LaPuCd$_{2}$As$_{2}$O$_{2}$ (P4mm)
functional: HSE06 hybrid DFT
theoretical min. direct gap: 1.55 eV